Simulation summary

amorphous indium hafnium zinc oxide (In:Hf:Zn = 3:1:2 in atomic ratio) with interstitial hydrogen, q = -1, H–In = 1.87 and 1.88 Å, nearest O at 2.48 Å from H by r²SCAN (remark: a learned potential made the glass; this method's wavenumbers just missed their lab check) → maximum harmonic vibrational wavenumber of H 1558 1/cm, Bader charge of the hydrogen atom -0.43 e